Computed values

Within DFT (r2SCAN), the (110) facet of La8InAl7O24 (Pm-3m) (remark: may be polar) is found to have a γ_surf of 1.75 J m-2.

Within DFT (r2SCAN), the (01-17) facet of Ta3C2 (P-3m1) is found to have a γ_surf of 2.32 J m-2.

Within r²SCAN+U+rVV10, the (110) facet of LiTiVO4 (Imma) is found to have a γ_surf of 1.29 J m-2.

Within DFT (r2SCAN), the (101) facet of Ac3VN5 (I4/mcm) is found to have a γ_surf of 1.01 J m-2.